Computed values

rev-vdW-DF2 run on CHC* dissociation to C2* + H* at the (100) surface of iridium (remark: this method missed its lab check) finished: intrinsic activation energy of the surface step, from the adsorbed reactant = 1.34 eV
DFT (PBEsol) run on bare Mo(110), band of the wag of CH2 bonded to C and three Mo (one mode per cell) at the reacting site after the step ZnEt2 → ZnEt* + Et*, 1.1 nm² cell (remark: not checked against measurements; the product may have lower forms) finished: integrated IR absorption intensity per cell, polarised along the surface normal = 1.0 km/mol
harmonic transition-state theory on RPBE//rev-vdW-DF2 run on CH3CH2I* dissociation to CH3CHI* and H* on Rh(111) with 1.9 preadsorbed methylcyclopentadienyl groups per nm², 1.57 nm² cell (remark: any barrier to entering the layer is left out; only an estimate, as no saddle converged; further bonds break past the saddle) finished: log10 of the reactive sticking probability at 300 °C, assuming no blocking by the layer = -13.5
DFT (PBEsol) run on antipolar Pbca phase of Hf0.5Zr0.5O2 with Sc and Mo substituted on 12.5% and 6.25% of the cation sites, respectively, stress-free, one quasi-random Hf13Zr13Sc4Mo2O64 cell (remark: not checked against measurements) finished: smallest of the three pseudocubic lattice parameters = 4.992 Å, intermediate axis length of the pseudocubic unit cell = 5.045 Å, largest pseudocubic lattice parameter = 5.217 Å
r2SCAN+rVV10//rev-vdW-DF2 run on the reaction Ru(cymene)(tmm)* + O* → Ru(cyclo[C(CH(CH3)2)CHCHC(CH2)CHCH])(tmm)* + OH* on Ru(0001) precovered with 7.5 O per nm², 1.59 nm² cell, cymene: p-cymene, tmm: trimethylenemethane (remark: the same calculation in rev-vdW-DF2 missed its lab check on clean surfaces' barriers) finished: transition-state energy relative to the separately adsorbed reactants = 1.47 eV
hybrid DFT (HSE06) run on V_N–F complex near the Si(001)/Si2N2O interface, 0.2 Å into the Si from interface 1 (remark: one site in one model; a metastable level; this method missed its lab check) finished: +2/+1 trap level above the silicon valence band edge = 0.10 eV, +1/0 trap level above the silicon valence band edge = 0.00 eV
DFT (r2SCAN) run on In2O3 (Ia-3) with As on 3.12% of the In sites (9.5×10²⁰ cm⁻³), periodic array of neutral dopants, site beside 6 O, at the undoped r2SCAN lattice, site symmetry 1, no spin-orbit coupling (remark: not checked against measurements; another form is close in energy, and other methods may prefer it) finished: ratio of doped to pristine conduction band velocity where E_F would lie with one electron per dopant, corrected for the array's zone folding = 0.93, spectral weight retained by the unfolded CB at the energy that one electron per dopant would fill it to = 86 %, As character of the conduction band at the Fermi level corresponding to one electron per dopant = 1.8 %, replaced-atom character of the undoped conduction band at the energy corresponding to a filling of one electron per dopant = 1.7 %
G0W0@ωB97X-D3(BJ)//ωB97X-D3(BJ) run on gaseous Zr(NCO)(OMe)3, name: (isocyanato)trimethoxozirconium (remark: not checked against measurements) finished: binding energy of occupied level 7 counted down from the HOMO, degenerate levels counted once = 15.5 eV, binding energy of occupied level 8 counted down from the HOMO, degenerate levels counted once = 15.6 eV, binding energy of occupied level 9 counted down from the HOMO, degenerate levels counted once = 15.7 eV, binding energy of occupied level 10 counted down from the HOMO, degenerate levels counted once = 16.8 eV, binding energy of occupied level 11 counted down from the HOMO, degenerate levels counted once = 22.1 eV, binding energy of occupied level 12 counted down from the HOMO, degenerate levels counted once = 27.6 eV